Simulation summary

SbSeOF7 (No. 11) by r2SCAN+D4 → magnetic moment 0.0 μ_B/atom
VBaHO2 (No. 63) by r2SCAN+U+rVV10 → magnetic moment 0.0 μ_B/atom
VTaGeC (No. 186) by r2SCAN meta-GGA → magnetic moment 0.0 μ_B/atom
Nb2Tl5S4Cl9 (No. 71) by r2SCAN+rVV10 → magnetic moment 0.0 μ_B/atom